{"formula": "monoclinic NiGeP3 (010)", "sg": "No. 9", "case": "t_film = 5.3 Å", "xc": "r2SCAN+rVV10", "theoretical band gap [eV]": 0.00}
{"formula": "orthorhombic La2IrPd (010)", "sg": "No. 38", "case": "t_film = 3.9 Å", "xc": "mBEEF", "WF [eV]": 2.28}
{"formula": "Sc3Zr2Co2", "sg": "C2/m", "case": "(001) surface, 22.3 Å film", "xc": "SevenNet-l3i5 (machine-learned potential)", "surface energy per unit area [J/m²]": 0.92}
{"formula": "orthorhombic InGa3PSb3", "sg": "No. 38", "case": "Te replacing Sb (Te_Sb) (next to 3 Ga and 1 In), 1 in every 12 substituted", "xc": "DFT (PBEsol)", "theoretical gap between the highest occupied and lowest unoccupied levels [eV]": 0.000}
{"formula": "trigonal Sn2Si9C", "sg": "No. 156", "case": "Ga replacing Si (Ga_Si) (site 6 of 9), 1 in every 27 substituted", "xc": "MS-B86bl", "remark": "doubtful: it includes the strain energy of another functional's geometry", "substitution energy [eV]": 0.20}
{"formula": "HfCu2", "sg": "P6/mmm", "case": "Au substituting for Cu, 1 in 24", "xc": "vdW-DF2", "remark": "doubtful: it includes the strain energy of another functional's geometry", "substitution energy [eV]": -0.29}
{"formula": "monoclinic La4Co2ZnCd2", "sg": "No. 6", "xc": "MACE-MPA-0 (machine-learned potential)", "cell volume per atom [Å³/atom]": 25.3}
{"formula": "tetragonal Ba4ZnIn2", "sg": "No. 139", "case": "Al replacing In (Al_In), 1 in every 8 substituted", "xc": "SevenNet-l3i5 (machine-learned potential)", "substitution energy [eV]": 0.96}
{"formula": "K2Te3", "sg": "Pnma", "case": "rubidium on the potassium site, substituted fraction x = 1/24", "xc": "HSE06 hybrid DFT", "theoretical max. energy gap near E_F [eV]": 1.355, "theoretical gap between the highest occupied and lowest unoccupied levels [eV]": 1.355}
{"formula": "tetragonal Sc5Pt4Sn", "sg": "No. 123", "case": "Zr replacing Sc (Zr_Sc) (site 3 of 3), 1 in every 20 substituted", "xc": "optB88-vdW", "remark": "doubtful: it includes the strain energy of another functional's geometry", "substitution energy [eV]": 0.58}
{"formula": "greenockite (CdS)", "case": "Ti replacing Cd (Ti_Cd), x_Ti = 25%", "xc": "r2SCAN meta-GGA", "lattice parameter a [angstrom]": 4.140, "cell length c [angstrom]": 6.702, "average nearest-neighbor distance at the 4-coordinate dopant site [angstrom]": 2.482, "relative change in volume per atom [%]": -2.080}
{"formula": "monoclinic InGa3Te2Se2", "sg": "No. 8", "case": "2D sheet, layer number N = 1", "xc": "HSE06+D3", "remark": "doubtful", "CBM depth below vacuum [eV]": 4.19}
{"formula": "orthorhombic Sc3Te4", "sg": "No. 65", "case": "Zr replacing Sc (Zr_Sc) (site 1 of 2), 1 in every 12 substituted", "xc": "PET-OMat-S (machine-learned potential)", "substitution energy [eV]": 0.90}
{"formula": "SiC", "sg": "P3m1", "xc": "DFT-LDA", "strong-absorption edge at α = 10 × 10⁴ cm⁻¹ [eV]": 4.546, "reflectivity R(λ = 589 nm) [%]": 22.44, "n at 589 nm": 2.800, "k (589 nm)": 0.000, "n at 193 nm": 3.988, "k (193 nm)": 1.890, "experiment": "SiC (moissanite, P63mc): refractive index = 2.69 (single crystal)"}
{"formula": "hexagonal Mo2S2SeTe", "sg": "No. 187", "case": "neutral Se antisite on the S site (Se_S) (site 2 of 2), 36-atom supercell, elemental reference states", "xc": "rVV10", "defect formation enthalpy ΔH_f [eV]": 0.45}
{"formula": "orthorhombic Ba2AuZn3", "sg": "No. 69", "xc": "vdW-DF2", "density of states within about 0.4 eV of the Fermi energy [states/eV per atom]": 0.736}
{"formula": "tetragonal MoCoPt14", "sg": "No. 123", "case": "neutral Mo antisite on the Pt site (Mo_Pt) (site 5 of 5), 32-atom supercell", "xc": "DFT (PBEsol)", "density of states within about 0.4 eV of the Fermi energy [states/eV per atom]": 1.106, "spin polarization near E_F [%]": -11.94, "net spin magnetization integrated over the cell [Bohr magnetons]": 6.18, "maximum site-projected spin moment [Bohr magnetons]": 2.060}
{"formula": "monoclinic Pd7Ni5 (100)", "sg": "No. 12", "case": "t_film = 16.3 Å", "xc": "DFT (PBEsol)", "WF [eV]": 5.11}
{"formula": "tetragonal AgAlTe2", "sg": "No. 122", "case": "Cd replacing Ag (Cd_Ag), 1 in every 8 substituted", "xc": "HSE06 hybrid DFT", "theoretical max. energy gap near E_F [eV]": 1.815, "theoretical gap between the highest occupied and lowest unoccupied levels [eV]": 0.000, "experiment": "undoped AgAlTe2 (chalcopyrite, I-42d): band gap = 2.2 eV"}
{"formula": "monoclinic Ca2AlBiO6 (010)", "sg": "No. 14", "case": "t_film = 11.1 Å", "xc": "r2SCAN meta-GGA", "theoretical band gap [eV]": 0.90}
{"formula": "orthorhombic HfSn2GeO8", "sg": "No. 71", "xc": "TASK", "strong-absorption edge at α = 10 × 10⁴ cm⁻¹ [eV]": 5.526, "reflectivity R(λ = 589 nm) [%]": 9.553, "n at 589 nm": 1.895, "k (589 nm)": 0.000, "n at 193 nm": 2.229, "k (193 nm)": 0.383}
{"formula": "rhombohedral Li2MgCoF6", "sg": "No. 146", "case": "neutral vacant F site (Va_F) (site 1 of 2), 40-atom supercell", "xc": "DFT (PBEsol)", "net spin magnetization integrated over the cell [Bohr magnetons]": 11, "maximum site-projected spin moment [Bohr magnetons]": 2.493}
{"formula": "BaRuIrAs2", "case": "film, in (100) orientation,, ~8 Å thick, outermost Ru replaced by Co", "xc": "HSE06 hybrid DFT", "density of states within about 0.2 eV of the Fermi energy [states/eV per atom]": 0.229, "spin polarization near E_F [%]": 8.19, "maximum site-projected spin moment [Bohr magnetons]": 1.938}
{"formula": "SrCrMn2F8", "sg": "Cmmm", "xc": "DFT (PBEsol)", "remark": "not the ground state", "maximum site-projected spin moment [Bohr magnetons]": 4.328}